First-principles data

Q: What does r2SCAN give for Y3Au4Si2 (space group C2/m)?
A: The electronic density of states N(EF) with SO coupling is 0.28 per eV per atom.